DFT results

- [AlF3(H2O)3](aq), octahedral, singlet: B3LYP-D4/C-PCM with no outer waters highest vibrational wavenumber in the harmonic approximation 3828 cm-1
- [In(C8H5O4)(OH)(H2O)4]⁺(aq), octahedral, singlet, ligand bound by 1 carboxyl O, protonated at carboxyl O; ligand, in any protonation state: phthalate: B3LYP-D4/C-PCM with no outer waters highest vibrational wavenumber in the harmonic approximation 3806 cm-1
- dication [Bi(C3H4N2)(OH)(H2O)4]²⁺ in water, pentagonal pyramidal, singlet, ligand bound by 1 ring N, protonated at ring N; ligand, in any protonation state: pyrazole: B3LYP-D4/C-PCM with no outer waters highest vibrational wavenumber in the harmonic approximation 3821 cm-1
- [Ti(C6H4O2)(OH)2(H2O)2](aq), distorted octahedral, singlet, ligand bound by 2 phenolic O; ligand, in any protonation state: catecholate: B3LYP-D4/C-PCM with no outer waters highest vibrational wavenumber in the harmonic approximation 3831 cm-1
- [Al(C6H4O2)(OH)(H2O)3](aq), octahedral, singlet, ligand bound by 2 phenolic O; ligand, in any protonation state: catecholate: B3LYP-D4/C-PCM with no outer waters highest vibrational wavenumber in the harmonic approximation 3848 cm-1
- [Fe(C3H2O4)(H2O)4](aq), octahedral, quintet, ligand bound by 2 carboxyl O; ligand, in any protonation state: malonate: B3LYP-D4/C-PCM with no outer waters highest vibrational wavenumber in the harmonic approximation 3836 cm-1
- aqueous [SiO(C6H4O2)(OH)2]²⁻, tetrahedral, singlet, ligand bound by 1 phenolic O; ligand, in any protonation state: catecholate: B3LYP-D4/C-PCM with no outer waters highest vibrational wavenumber in the harmonic approximation 3819 cm-1
- [CoCl2(OH)(H2O)3](aq), octahedral, singlet: B3LYP-D4/C-PCM with no outer waters (remark: a closed shell was kept, though an open one is lower) highest vibrational wavenumber in the harmonic approximation 3796 cm-1
- [Co(C6H5O2)(H2O)4]⁺(aq), octahedral, quartet, ligand bound by 1 phenolic O and 1 phenolic OH, protonated at coordinated phenolic O; ligand, in any protonation state: catecholate: B3LYP-D4/C-PCM with no outer waters highest vibrational wavenumber in the harmonic approximation 3830 cm-1
- aqueous [PtCl2(H2O)2], square planar, singlet: B3LYP-D4/C-PCM with no outer waters highest vibrational wavenumber in the harmonic approximation 3762 cm-1
- [CeF4(OH)(H2O)]2- in aqueous media, octahedral, doublet: B3LYP-D4/C-PCM with no outer waters highest vibrational wavenumber in the harmonic approximation 3861 cm-1
- [RuO(HO2)2(O2)(H2O)](aq), trigonal bipyramidal, triplet, ligand bound by 3 O, protonated at O ×2; ligand, in any protonation state: peroxide: B3LYP-D4/C-PCM with no outer waters (remark: a ligand is largely a radical, so the oxidation state is only formal) highest vibrational wavenumber in the harmonic approximation 3713 cm-1